{"compound": "hexagonal LiAu2CuSe2 (lithium gold copper selenide)", "space_group": "#187", "method": "revPBE", "remark": "doubtful", "density of states within about 0.2 eV of the Fermi level [states/eV per atom]": 0.155}
{"compound": "L12 Pt3Ga", "space_group": "#221", "method": "DFT (r2SCAN)", "density of states within about 0.2 eV of the Fermi level [states/eV per atom]": 0.617}
{"compound": "cubic Si7C", "space_group": "#215", "system": "-4.5% biaxial strain in the (001) plane, other dimensions held", "method": "DFT (r2SCAN)", "density of states within about 0.2 eV of the Fermi level [states/eV per atom]": 0.051, "energy relative to the unstrained cell [meV/atom]": 62.62, "mean in-plane stress, positive in tension [GPa]": -14.31}
{"compound": "RuCo4Ni2", "space_group": "Cm", "system": "+1.6% biaxial strain in the (010) plane, other dimensions held", "method": "DFT (LDA)", "density of states within about 0.2 eV of the Fermi level [states/eV per atom]": 1.413, "spin polarisation near the Fermi level [%]": -25.41, "largest spin moment on one atom [μB]": 1.497}
{"compound": "orthorhombic In2AuSb3 (indium gold antimonide)", "space_group": "#44", "system": "on the lattice of In2GaSb3", "method": "DFT (PBEsol)", "density of states within about 0.2 eV of the Fermi level [states/eV per atom]": 0.524}
{"compound": "MoSi2-type Hf2Cu", "system": "+2.4% uniaxial strain along [001]", "method": "DFT (PBEsol)", "density of states within about 0.2 eV of the Fermi level [states/eV per atom]": 0.494, "mean Fermi velocity [10⁵ m/s]": 4.175, "energy relative to the unstrained cell [meV/atom]": 3.302, "uniaxial stress, positive in tension [GPa]": 2.570}
{"compound": "CoNiSi4", "space_group": "P4/mmm", "system": "-1% uniaxial strain along [001]", "method": "DFT (PBEsol)", "density of states within about 0.2 eV of the Fermi level [states/eV per atom]": 0.191}
{"compound": "trigonal MoReS3Se", "space_group": "#156", "system": "+3% biaxial strain in the (0001) plane", "method": "PBE+D3(BJ)", "density of states within about 0.2 eV of the Fermi level [states/eV per atom]": 0.588, "energy relative to the unstrained cell [meV/atom]": 16.58, "mean in-plane stress, positive in tension [GPa]": 4.586}